Simulation summary

crystal; symmetry; system; experiment; theory; workfunction [eV]
(001)-oriented MnP-type nickel monosilicide surface; Pnma; 13.8 Å thick film; NiSi (Pnma): work function 4.82 eV; GGA-PBE; 4.3
(11-20)-oriented rhombohedral Ge3C surface; R3m; 7.3 Å thick film; -; GGA-PBEsol; 4.3
(010)-oriented monoclinic Hf2TiMoC4 surface; C2/m; 4.7 Å thick film; -; GGA-PBEsol; 3.9
IrCuAl4; I422; (100) surface, 9.1 Å film; -; vdW-DF-cx; 4.1
SnMoS4; Cm; sheet, 1 layer; -; LDA; 6.0
AgSn2; I4/mmm; (110) surface, 4.6 Å film; -; GGA-PBE; 4.1
Pd3P; Pnma; (010) surface, 3.7 Å film; -; GGA-PBEsol; 4.7
(100)-oriented monoclinic Co3Al8 surface; C2/m; 4.0 Å thick film; -; r²SCAN; 4.3
monoclinic ScInNb2S4Se4; Cm; two-dimensional crystal, 2L; -; PBE+D3(BJ); 5.6
(110)-oriented tetragonal CoAg surface; P4/nmm; 7.7 Å thick film; -; GGA-PBEsol; 4.6
SnGeSe4; -; In substituting for Ge in a sheet, 25% In; -; LDA; 6.1
TaGeSi; P3212; (0001) surface, 11.1 Å film; -; GGA-PBEsol; 4.3
(100)-oriented monoclinic Mg2ZnO3 surface; P2_1/m; 15.3 Å thick film; -; PBEsol+D3(BJ); 5.3
B2 RuAl; Pm-3m; (110) surface, 16.8 Å film; -; r2SCAN+rVV10; 4.9
CrMn2O6; -; Sb substituting for Cr in a sheet, 1 in 4; -; GGA-PBEsol; 7.2
cerium monotelluride; -; thin film exposing the (001) face, around 12 angstroms thick, outermost tellurium swapped out for sulfur; -; GGA-PBEsol; 2.4